Simulation summary

InGaZnO4 in a low-density amorphous state at 5.24 g/cm³, O atom (bonded to 2 In and 1 Ga; 2.99 Å from the defect) at an O vacancy holding one H (charge +1; as H on metal; the missing O was bonded to 1 Ga and 2 Zn; nearest metals Ga at 1.6 Å, Zn at 2.0 Å, Zn at 2.1 Å, Zn at 3.4 Å and Ga at 3.6 Å) / HSE06 on r2SCAN geometries (remark: such values missed their lab check; a learned potential made the glass) / electric quadrupole coupling constant C_Q of the O-17 nucleus 5.19 MHz